TiAl (No. 123), randomly distributed O interstitials, 5.9 for every 100 atomic sites of the perfect crystal
functional: PBEsol
typical nearest-neighbor distance d(O–O): 3.07 Å
typical distance d(O–Al) to the closest Al atom: 1.83 Å
typical distance d(O–Ti) to the closest Ti atom: 2.05 Å
typical nearest-neighbor distance d(Al–Al): 2.78 Å
typical distance d(Al–Ti) to the closest Ti atom: 2.80 Å
typical nearest-neighbor distance d(Ti–Ti): 2.78 Å

amorphous Mo45Si30O25, melt-quenched
functional: PBEsol
remark: its elements have begun to separate, so it may depend on the cell's size; a learned potential made the glass
typical d_NN(O–O): 2.53 Å
characteristic distance from O to its nearest Si neighbour: 1.65 Å
characteristic distance from O to its nearest Mo neighbour: 2.17 Å
typical d_NN(Si–Si): 2.61 Å
characteristic distance from Si to its nearest Mo neighbour: 2.48 Å
typical d_NN(Mo–Mo): 2.61 Å

Ti36Al54O10 in amorphous form, quenched from the melt
functional: PBEsol
remark: a learned potential made the glass
typical d_NN(O–O): 2.62 Å
characteristic distance from O to its nearest Ti neighbour: 1.98 Å
characteristic distance from O to its nearest Al neighbour: 2.87 Å
typical d_NN(Ti–Ti): 2.83 Å
characteristic distance from Ti to its nearest Al neighbour: 2.67 Å
typical d_NN(Al–Al): 2.61 Å

amorphous Mo54N36O10, melt-quenched
functional: PBEsol
remark: not fully relaxed; a learned potential made the glass
typical d_NN(O–O): 2.69 Å
characteristic distance from O to its nearest N neighbour: 2.62 Å
characteristic distance from O to its nearest Mo neighbour: 2.02 Å
typical d_NN(N–N): 2.71 Å
characteristic distance from N to its nearest Mo neighbour: 2.01 Å
typical d_NN(Mo–Mo): 2.64 Å

CoAl (Pm-3m), randomly placed interstitial O atoms, 11.8 per 100 lattice sites, begun with parallel moments
functional: PBEsol
remark: the interstitials may not be on their most stable site; not fully relaxed
typical nearest-neighbor distance d(O–O): 2.53 Å
typical distance d(O–Al) to the closest Al atom: 1.83 Å
typical distance d(O–Co) to the closest Co atom: 1.88 Å
typical nearest-neighbor distance d(Al–Al): 2.78 Å
typical distance d(Al–Co) to the closest Co atom: 2.37 Å
typical nearest-neighbor distance d(Co–Co): 2.66 Å

Ni3Al (No. 221), randomly distributed O interstitials, 5.8 per 100 host sites, ferromagnetic initial configuration
functional: PBEsol
typical nearest-neighbor distance d(O–O): 2.89 Å
typical distance d(O–Al) to the closest Al atom: 1.92 Å
typical distance d(O–Ni) to the closest Ni atom: 1.89 Å
typical nearest-neighbor distance d(Al–Al): 3.42 Å
typical distance d(Al–Ni) to the closest Ni atom: 2.42 Å
typical nearest-neighbor distance d(Ni–Ni): 2.45 Å